First-principles data

compound	symmetry	functional	N(E_F) with SOC [per eV per atom]
CaIrGa4	Pmma	r2SCAN meta-GGA	0.22
skutterudite SrPt₄Ge₁₂	-	r2SCAN meta-GGA	0.48